Formula & Symmetry & System & Functional & Remark & Lowest stable charge [e] \\
\hline
3R-MoS$_2$ & R3m, no. 160 & arsenic interstitial defect (As$_\text{i}$) & DD-RSH-CAM & a lower state may be missing; a further charge may be stable; this method missed its lab check & -1 \\
CaF$_2$ & Fm$\bar{3}$m, no. 225 & calcium-site tungsten (W$_\text{Ca}$) & r²SCAN with HSE06 band edges & a further charge may be stable & 0.00 \\
InSb & - & indium-site phosphorus (P$_\text{In}$) & r²SCAN+rVV10 with HSE06 band edges & a further charge may be stable; this method missed its lab check & 0.00 \\
As2Se3 & C2/m & Ru on As's site, on the 4i site with 6 Se neighbours at a mean 2.68 Å & r²SCAN+rVV10 with HSE06 band edges & a charge may not be stable; the carriers may be the host's own; a further charge may be stable; this method missed its lab check & -3 \\
YAG (Y$_3$Al$_5$O$_{12}$) & Ia$\bar{3}$d, no. 230 & oxygen-site nitrogen (N$_\text{O}$) & r²SCAN with HSE06 band edges & a further charge may be stable; this method missed its lab check & -1 \\
greenockite (CdS) & - & cadmium-site tungsten (W$_\text{Cd}$) & DD-RSH-CAM & - & 0.00 \\
Si$_2$ON$_2$ & Cmc2$_1$, no. 36 & silicon-site iridium (Ir$_\text{Si}$) & r²SCAN with HSE06 band edges & - & -4 \\
α-quartz SiO2 & P3221 & Ce on Si's site & r²SCAN with HSE06 band edges & not checked against measurements & -1 \\
diamond cubic Si & Fd-3m & interstitial B & r²SCAN with HSE06 band edges & a lower state may be missing; a further charge may be stable & -1 \\
zinc-blende InP & F-43m & interstitial Si & r²SCAN+rVV10 with HSE06 band edges & a lower state may be missing; the guest may have taken a host atom's site & 0.00 \\
Cu$_2$O & Pn$\bar{3}$m, no. 224 & copper-site silicon (Si$_\text{Cu}$) & HSE & a further charge may be stable & 0.00 \\
wurtzite BeO & P63mc & interstitial Ni & DD-RSH-CAM & a lower state may be missing; a further charge may be stable; this method missed its lab check & -2 \\
zinc-blende GaSb & F-43m & interstitial Si & r²SCAN+rVV10 with HSE06 band edges & a lower state may be missing; a charge may not be stable & -1 \\
MgO & - & cobalt interstitial defect (Co$_\text{i}$) & HSE & a lower state may be missing; a charge may not be stable; this method missed its lab check & -1 \\
hexagonal CdSe & - & chlorine interstitial defect (Cl$_\text{i}$) & HSE & a lower state may be missing; a further charge may be stable; this method missed its lab check & -1 \\
ferroelectric orthorhombic HfO$_2$ & - & copper interstitial defect (Cu$_\text{i}$) & r²SCAN with HSE06 band edges & a lower state may be missing; the carriers may be the host's own; a further charge may be stable & -1 \\
Pb$_2$ZrTiO$_6$ & R3m, no. 160 & oxygen-site hydrogen (H$_\text{O}$), on the 9b site with 1 Ti + 1 Zr neighbours at a mean 2.05 Å & DD-RSH-CAM & the carriers may be the host's own; a charge may not be stable; this method missed its lab check & -1 \\
ZnInGaO$_4$ & R3m, no. 160 & arsenic interstitial defect (As$_\text{i}$) & r²SCAN with HSE06 band edges & a lower state may be missing & 0.00 \\
InN & - & indium-site ruthenium (Ru$_\text{In}$) & r²SCAN with HSE06 band edges & a lower state may be missing; a further charge may be stable; this method missed its lab check & 1 \\
WO3 & P21/c & Mo on W's site & DD-RSH-CAM & a further charge may be stable & -2 \\
GeSi$_3$ & P$\bar{4}$m2, no. 115 & silicon-site strontium (Sr$_\text{Si}$), an ordered alloy, on the 2g site with 2 Si + 2 Ge neighbours at a mean 2.38 Å & HSE & a charge may not be stable; this method missed its lab check & -2 \\
zinc-blende GeSi & F-43m & Fe on Si's site & r²SCAN with HSE06 band edges & a further charge may be stable; a charge may not be stable; this method missed its lab check & -2 \\
HfZrO$_4$ & Cmmm, no. 65 & tantalum interstitial defect (Ta$_\text{i}$) & DD-RSH-CAM & a lower state may be missing; the carriers may be the host's own; a charge may not be stable; this method missed its lab check & -3 \\
MgAl2O4 spinel & Fd-3m & Fe on Mg's site & DD-RSH-CAM & a further charge may be stable; this method missed its lab check & 0.00 \\
alpha-GeTe & R3m, no. 160 & ruthenium interstitial defect (Ru$_\text{i}$) & HSE & a lower state may be missing; a charge may not be stable; a further charge may be stable; this method missed its lab check & -2 \\
InAl$_7$N$_8$ & Cm, no. 8 & aluminum-site gold (Au$_\text{Al}$), an ordered alloy, on the 4b site with 4 N neighbours at a mean 1.90 Å & r²SCAN with HSE06 band edges & - & -2 \\
2H-WSe$_2$ & P6$_3$/mmc, no. 194 & tungsten-site tin (Sn$_\text{W}$) & DD-RSH-CAM & - & -2 \\
rutile TiO2 & P42/mnm & Si on O's site & r²SCAN with HSE06 band edges & a further charge may be stable & 2 \\
tetragonal PbTiO$_3$ & P4mm, no. 99 & titanium-site chromium (Cr$_\text{Ti}$) & r²SCAN with HSE06 band edges & a further charge may be stable; this method missed its lab check & -1 \\
B3 AlP & - & nitrogen interstitial defect (N$_\text{i}$) & r²SCAN with HSE06 band edges & a lower state may be missing & -1 \\
CuAu-ordered GaAlAs$_2$ & - & silver interstitial defect (Ag$_\text{i}$), an ordered alloy & r²SCAN with HSE06 band edges & a lower state may be missing; the guest may have taken a host atom's site & -1 \\
beta-Si$_3$N$_4$ & P6$_3$/m, no. 176 & gold interstitial defect (Au$_\text{i}$) & DD-RSH-CAM & a lower state may be missing; this method missed its lab check & -1 \\